Crystal  Symmetry  System  Method  Remark  Result
MoTe4Br  P-1  sheet, 1 layer  r2SCAN  -  hole mass (harmonic mean over directions) 0.660 m_e
Ga2AlSbAs2  Cm  -  r2SCAN  -  hole mass (harmonic mean over directions) 0.137 m_e
InSe  R3m  ultrathin sheet, 2-layer  PBE+D3(BJ)  -  hole mass (harmonic mean over directions) 2.339 m_e
Ge2COS  Cc  -  LDA  -  hole mass (harmonic mean over directions) 1.664 m_e
r-BN  -  ultrathin sheet, 1 ML  TPSS  -  hole mass (harmonic mean over directions) 0.635 m_e
Al3InSb3As  R3m  -  revPBE+D3(BJ)  -  hole mass (harmonic mean over directions) 0.160 m_e
Cd4Mg4Se3Te5  Pm  -  PBEsol  -  hole mass (harmonic mean over directions) 0.344 m_e
Sr3ZrSn2O9  Cmmm  -  PW91  -  hole mass (harmonic mean over directions) 1.176 m_e
MgGeO3  C2/m  -  PBEsol  doubtful  hole mass (harmonic mean over directions) 7.672 m_e
BaSrAg4O4  I-4m2  -  PBE  -  hole mass (harmonic mean over directions) 0.551 m_e
La4Hf3ZrO14  R-3m  -  PBEsol  doubtful  hole mass (harmonic mean over directions) 0.760 m_e
Li9Bi2Sb  Immm  -  PBEsol  -  hole mass (harmonic mean over directions) 0.232 m_e; shear modulus (Hill average) 24.69 GPa; Young's modulus (Hill average) 58.61 GPa; highest zone-centre vibration of the computed cell 388.4 cm⁻¹; energy of mixing from Li3Sb and Li3Bi in the Fm-3m structure 1.159 meV/atom; Poisson's ratio (Hill average) 0.187